r²SCAN+U run on ZnNiO2 (R-3m, #166), temperature: 300 (remark: without scattering by spins) finished: r2SCAN+U Boltzmann-transport lattice thermal conductivity κl along the highest-κ direction at 300 K = 12.15 W/m·K, average lattice thermal conductivity of the isotopically pure crystal at 300 K (BTE, r2SCAN+U) = 12.37 W/m·K, r2SCAN+U phonon thermal conductivity in the a direction at 300 K from Boltzmann transport theory = 12.09 W/m·K, b-axis lattice thermal conductivity κl at T = 300 K from Boltzmann transport theory at the r²SCAN+U level = 12.09 W/m·K, lattice thermal conductivity along the c axis at 300 K (BTE, r2SCAN+U) = 12.15 W/m·K